DFT results

| Crystal | Symmetry | Method | Result |
|---|---|---|---|
| CdZn<sub>2</sub>B<sub>2</sub>O<sub>6</sub> | P1, no. 1 | r2SCAN | E<sub>f</sub> -2.01 eV per atom |
| strontium hexafluorogermanate (SrGeF<sub>6</sub>) | R-3, no. 148 | r2SCAN+SOC | valence-band spin-splitting energy 0.00 meV; valence-band spin-splitting constant 0.00 eV Å; spin splitting of the conduction band 0.00 meV; conduction-band spin-splitting coefficient α 0.00 eV Å |
| ZnAl2GeN4 | I-42m | GW (G0W0 from r2SCAN) | computed band gap E<sub>g</sub> 4.63 eV |
| Ca<sub>2</sub>SbAs<sub>2</sub> | P4/mbm, no. 127 | r2SCAN+rVV10 | ρ × λ (worst axis) 46.4 ×10⁻¹⁶ Ω m² |
| Cs2CaCdI6 | P-3m1 | r2SCAN+rVV10 | E<sub>f</sub> -1.50 eV per atom |
| CaHfP<sub>2</sub>O<sub>8</sub> | C2/m, no. 12 | r2SCAN | computed band gap E<sub>g</sub> 4.97 eV |
| C<sub>24</sub>H<sub>30</sub>Cl<sub>2</sub>N<sub>6</sub>Pd | P-1, no. 2 | r2SCAN+rVV10 | energy above hull (E<sub>hull</sub>) 188 meV atom⁻¹; cohesive energy 4.71 eV per atom; D<sub>calc</sub> 1.59 g cm⁻³ |
| Cu<sub>3</sub>Ni<sub>7</sub> | C2/m, no. 12 | r2SCAN | computed band gap E<sub>g</sub> 0.00 eV |
| CuZr<sub>6</sub>Se<sub>2</sub> | P-62m, no. 189 | r2SCAN | bulk modulus B<sub>0</sub> 124 GPa |
| C<sub>8</sub>H<sub>17</sub>Cl<sub>4</sub>N<sub>3</sub>O<sub>4</sub>Sn | Ima2, no. 46 | r2SCAN+rVV10 | 2p orbital population per N atom (occupied states) 3.6; normalized first moment of the occupied N 2p projected density of states about the VBM -6.35 eV; 1s orbital population per H atom (occupied states) 0.6; normalized first moment of the occupied H 1s projected density of states about the VBM -5.35 eV; 5s orbital population per Sn atom (occupied states) 0.9; normalized first moment of the occupied Sn 5s projected density of states about the VBM -7.81 eV |
| Ga<sub>4</sub>Ag<sub>8</sub>Y | I4/mmm, no. 139 | r2SCAN | optical reflectivity R at 450 nm 61 %; optical reflectivity R at 550 nm 68 %; optical reflectivity R at 633 nm 71 %; optical reflectivity R at 650 nm 71 % |
| GaTiNi<sub>2</sub> | P6<sub>3</sub>/mmc, no. 194 | r2SCAN | average QTAIM charge of Ni -0.70 e; average QTAIM charge of Ti 1.39 e; average QTAIM charge of Ga 0.01 e |